DFT results

Task: estimate the r2SCAN+U result for titanium(IV) chloride in P21/c, #14.
Answer: modulus of elasticity in shear 3 GPa and E 6 GPa

Q: What does DFT-r2SCAN give for NbTaC in Pnma, #62?
A: The modulus of elasticity in shear is 141 GPa and the E is 358 GPa.